Computed values

BiNa2Fr (space group Pmmn), (010) surface, 7.6 Å film
functional: MS-B86bl
electron affinity: 2.2 eV

stannite HgCu2SiTe4, (100) surface, 12.2 Å film
functional: HSE12
electron affinity: 4.6 eV

CaAlAsO (space group P63mc), (11-20) surface, 7.8 Å film
functional: PBEsol
electron affinity: 2.5 eV

titanium diselenide (TiSe2) (space group Fd-3m), (001) surface, 12.6 Å film
functional: HISS
electron affinity: 5.5 eV

Zn3Cd2SSe4 (space group C2), (100) surface, 4.6 Å film
functional: HSE06
electron affinity: 4.2 eV

Ag2HgSiSe3Te (space group Cm), (010) surface, 12.5 Å film
functional: PBEsol
electron affinity: 4.8 eV

HgBa2AsSb (space group P21/m), (010) surface, 14.1 Å film
functional: PBEsol
electron affinity: 3.1 eV

bismuth selenobromide (BiSeBr), As replacing Se in a sheet, 1 in 12
functional: PBEsol
remark: doubtful
electron affinity: 5.8 eV

CoBa2N2, (001) film, about 13 Å thick (on the ordered crystal's own axes), with C for the outermost N
functional: PBEsol+SOC
electron affinity: 2.2 eV

CrLa2O6 (space group C2/c), (001) surface, 8.0 Å film
functional: HSE06
electron affinity: 2.4 eV

Pb4CdTe5, (100) film, about 8 Å thick ({322} on the underlying cubic axes)
functional: vdW-DF3-opt1
electron affinity: 4.3 eV

Li3YAs2, (10-10) film, about 11 Å thick (on the ordered crystal's own axes), with Na for the outermost Li
functional: PBEsol
electron affinity: 2.9 eV

Na4GaI5 (space group C2/m), (100) surface, 13.1 Å film
functional: vdW-DF2
electron affinity: 2.3 eV

KCd2Zn2As3 (space group R-3m), (11-20) surface, 10.5 Å film
functional: r2SCAN
electron affinity: 3.5 eV

RbGeF2Cl (space group P21/m), (010) surface, 9.0 Å film
functional: vdW-DF-C09
electron affinity: 2.1 eV

SnAgBa (space group P213), (001) surface, 7.3 Å film
functional: PBEsol
electron affinity: 2.4 eV

HfSn2GeO8 (space group Immm), (010) surface, 10.0 Å film
functional: r2SCAN
electron affinity: 5.7 eV

double perovskite CdBa2TeO6, (110) surface, 11.8 Å film
functional: PBEsol
electron affinity: 4.9 eV

ullmannite-type IrSbSe, (001) surface, 6.2 Å film
functional: HSE12
electron affinity: 4.2 eV

Ni2La2O5 (space group P42/m), (101) surface, 8.3 Å film
functional: HISS+SOC
electron affinity: 2.5 eV

MgCaSrP2 (space group Cmc21), (110) surface, 8.2 Å film
functional: r2SCAN
electron affinity: 1.9 eV

Ga2In3P2Sb3 (space group R3m), (11-20) surface, 6.5 Å film
functional: PBEsol
electron affinity: 4.6 eV

Ag3AsSe4 (space group Pmn21), (100) surface, 11.9 Å film
functional: HLE17
electron affinity: 5.5 eV

Cd2SeTe (space group I-42d), (110) surface, 6.7 Å film
functional: HSEsol
electron affinity: 3.8 eV

TlBa2PCl2 (space group P-6m2), (11-20) surface, 4.4 Å film
functional: PBE0@PBE
electron affinity: 1.9 eV

Zn2HgSSe2 (space group I-4m2), (100) surface, 8.0 Å film
functional: TASK
electron affinity: 3.6 eV

MnTiO4 (space group I-4m2), (100) surface, 7.4 Å film
functional: PBEsol
electron affinity: 5.8 eV

YAlCO (space group R-3m), (11-20) surface, 5.2 Å film
functional: N12
electron affinity: 2.7 eV

Ag2GeSSe2 (space group Cmc21), (100) surface, 6.1 Å film
functional: HISS
remark: doubtful: this k-mesh is coarse for a metal
electron affinity: 3.8 eV

Mo2FeKO8 (space group P-3m1), (10-10) surface, 14.8 Å film
functional: r2SCAN+rVV10
electron affinity: 4.9 eV

K2Sn3Te5 (space group C2/m), (100) surface, 13.6 Å film
functional: PBEsol+D3(BJ)
electron affinity: 3.3 eV

RuVO3 (space group P-1), (010) surface, 4.2 Å film
functional: PBEsol
electron affinity: 5.1 eV